Task: estimate the PBE result for a neutral O vacancy (next to 2 Ir and 1 W) in WIrO4 (Cmmm) (24-atom cell).
Answer: density of states within about 0.4 eV of the Fermi level 0.349 states/eV per atom

Task: estimate the r2SCAN result for the neutral H interstitial in B1 ZrN (54-atom cell).
Answer: density of states within about 0.4 eV of the Fermi level 0.305 states/eV per atom

Q: What does PBE give for a substitutional Ga impurity at the Pt site (site 1 of 3) in Pt3NiSi4 (Pm) (8.33% Ga)?
A: The density of states within about 0.4 eV of the Fermi level is 0.319 states/eV per atom.

Task: estimate the PBE result for rock-salt InP (Fm-3m) (remark: doubtful).
Answer: density of states within about 0.4 eV of the Fermi level 0.485 states/eV per atom

Q: What does RPBE give for the neutral H interstitial in W3MoSi8 (C2/m) (36-atom cell)?
A: The density of states within about 0.4 eV of the Fermi level is 0.131 states/eV per atom.

Task: estimate the optB88-vdW result for a neutral Mo vacancy (site 1 of 2) in Mo3ReS8 (Imm2) (24-atom cell).
Answer: density of states within about 0.4 eV of the Fermi level 0.464 states/eV per atom

Q: What does LDA give for Zn substituting for Al in NiAl2 (P-3m1) (1 in 18)?
A: The density of states within about 0.4 eV of the Fermi level is 0.420 states/eV per atom.

Q: What does AM05 give for a substitutional Al impurity at the Sn site in cubic SnP (1 in 16)?
A: The density of states within about 0.4 eV of the Fermi level is 0.325 states/eV per atom.

Q: What does LDA (VWN) give for Fe2Pt3Ni3 (P4mm)?
A: The density of states within about 0.4 eV of the Fermi level is 1.034 states/eV per atom, the spin polarisation near the Fermi level is -45.54 % and the largest spin moment on one atom is 2.944 μB.

Q: What does r2SCAN give for TaMoS2Te2 (P-6m2)?
A: The density of states within about 0.4 eV of the Fermi level is 0.498 states/eV per atom.

Task: estimate the LDA result for a neutral S vacancy (next to 3 Mo) in ZrMoS4 (P-6m2) (54-atom cell).
Answer: density of states within about 0.4 eV of the Fermi level 0.263 states/eV per atom

Q: What does GFN1-xTB (tight binding) give for Ge2C3Si3 (P3m1)?
A: The density of states within about 0.4 eV of the Fermi level is 0.160 states/eV per atom.

Task: estimate the LAK result for epsilon-W2C.
Answer: density of states within about 0.4 eV of the Fermi level 0.533 states/eV per atom

Task: estimate the PBE result for VMo3Co4Si4 (P-43m) (remark: doubtful).
Answer: density of states within about 0.4 eV of the Fermi level 0.922 states/eV per atom and spin polarisation near the Fermi level 31.16 %

Task: estimate the r2SCAN result for Y2Th6P15Cl (Cm) (remark: doubtful: the average over energy may be far from the value at the Fermi level itself, and can even change the other way).
Answer: density of states within about 0.4 eV of the Fermi level 0.147 states/eV per atom

Task: estimate the BLYP result for V2RuCoSi2 (Pmn21).
Answer: density of states within about 0.4 eV of the Fermi level 0.936 states/eV per atom